DFT results

formula	symmetry	system	functional	remark	substitutional energy [eV]
Cu3AlTe4	P-43m	Ga substituting for Al, 1 in 4	PBEsol	-	0.54
PtPd3Sb	C2/m	Ag substituting for Pd (next to 6 Pd, 1 Pt and 5 Sb), 1 in 18	PET-MAD-S 1.6 (machine-learned potential)	-	0.57
Au<sub>7</sub>AgIn<sub>2</sub>Sb<sub>2</sub> (gold silver indium antimonide)	I4/mmm	P replacing Sb, 1 in 4	PBEsol	-	0.88
stannite-type Cu2HgSnTe4	-	Si substituting for Te, substitution level 1/16	r2SCAN	-	1.71
HfPd<sub>3</sub> intermetallic	Pm-3m	Zr replacing Hf, 1 in 8	PBEsol	-	0.20
sodium orthogermanate	P-1	S replacing O (site 2 of 4), 1 in 16	LDA	doubtful: it includes the strain energy of another functional's geometry	2.58
Sc<sub>4</sub>C<sub>3</sub> (scandium carbide)	I-43d	As replacing C, 1 in 12	LDA	doubtful: it includes the strain energy of another functional's geometry	-0.10
Ca<sub>3</sub>BPO<sub>3</sub>	P6<sub>3</sub>/mmc	Ge replacing B, 1 in 6	HSE06	-	4.74
Cu<sub>2</sub>CdSnS<sub>2</sub>Se<sub>2</sub>	Fmm2	As replacing Se, 1 in 8	r2SCAN	-	1.11
La<sub>3</sub>Fe<sub>2</sub>Sn<sub>7</sub> intermetallic	P2/m	Ba replacing La (next to 4 Fe and 10 Sn), 1 in 6	WC	doubtful: it includes the strain energy of another functional's geometry	0.41
Sc3InS6	R3	Se substituting for S (site 2 of 2), 1 in 24	HSE06	-	0.36
TaW<sub>7</sub> intermetallic	Pm-3	Hf replacing Ta, 1 in 8	PBEsol	-	0.70
PtAg<sub>3</sub> intermetallic	Pm-3m	Bi replacing Pt, 1 in 8	r2SCAN	-	0.40
Cr3Si-type Mo<sub>3</sub>Pt	-	Mn replacing Mo, 1 in 24	r2SCAN	-	-0.10
enargite-type copper selenophosphate	-	Sn replacing Se (site 2 of 3), 1 in 16	MACE-MPA-0 (machine-learned potential)	-	0.75
GeCu<sub>2</sub>O<sub>4</sub>	C2/c	Pb replacing Ge, 1 in 4	BEEF-vdW	doubtful: it includes the strain energy of another functional's geometry	2.46
MoW<sub>2</sub>O<sub>8</sub> (molybdenum tungsten oxide)	Amm2	Nb replacing W (7-fold site), 1 in 6	PET-MAD-S 1.6 (machine-learned potential)	-	-2.26
fergusonite yttrium niobate	-	Cd replacing Nb, 1 in 4	mBEEF	doubtful: it includes the strain energy of another functional's geometry	11.95
MgCd2Hg2Te5	Cm	Ga substituting for Hg (site 1 of 2), 1 in 6	r2SCAN	doubtful	0.23
hexagonal yttria	P-3m1	Nb replacing Y, 1 in 18	r2SCAN+rVV10	-	4.70
Zn<sub>4</sub>S<sub>2</sub>SeTe	Pm	P replacing S (site 1 of 2), under -2.4% of biaxial strain in the (001) plane ({10-10} on the underlying hexagonal axes), 1 in 8	N12	doubtful: it includes the strain energy of another functional's geometry	1.69
pentatantalum trisilicide	Fmmm	Pb replacing Ta (11-fold site), 1 in 20	HSE06	-	4.96
IrRhCuSi (iridium rhodium copper silicide)	F-43m	Mn replacing Cu, 1 in 8	PBEsol	-	-0.17
YCuPbS<sub>3</sub> (yttrium copper lead sulfide)	Pnma	Bi replacing Pb, 1 in 8	PBEsol	doubtful	1.54
Ba<sub>2</sub>AgO<sub>3</sub> (barium silver oxide)	Immm	N replacing O (next to 2 Ag), 1 in 15	MACE-MPA-0 (machine-learned potential)	-	4.15
Nb<sub>5</sub>Te<sub>4</sub> (niobium telluride)	I4/m	Re replacing Nb (12-fold site), 1 in 25	PET-MAD-S 1.6 (machine-learned potential)	-	0.80
Mg<sub>3</sub>ZnAl<sub>3</sub> intermetallic	P6<sub>3</sub>/m	Ga replacing Al, 1 in 12	PET-MAD-S 1.6 (machine-learned potential)	-	-0.16
BaCu<sub>2</sub>Sb<sub>2</sub>Se<sub>6</sub>	P-1	Br replacing Se (next to 1 Cu and 2 Sb), 1 in 18	optPBE-vdW	doubtful: it includes the strain energy of another functional's geometry	-0.65
CaMgSc<sub>4</sub>O<sub>8</sub> (calcium magnesium scandium oxide)	R3m	Bi replacing Ca, 1 in 4	SevenNet-0+D3(BJ) (machine-learned potential)	-	5.39
MgCdHg<sub>2</sub>Se<sub>4</sub> (magnesium cadmium mercury selenide)	I-42m	Ga replacing Cd, 1 in 4	HSE06	doubtful: it includes the strain energy of another functional's geometry	0.91
PdZnF<sub>4</sub> (palladium zinc fluoride)	I-4	Br replacing F, 1 in 16	PBEsol	-	1.53
A15 V<sub>3</sub>Pt	-	Mo replacing vanadium, 1 in 24	PBEsol	-	0.50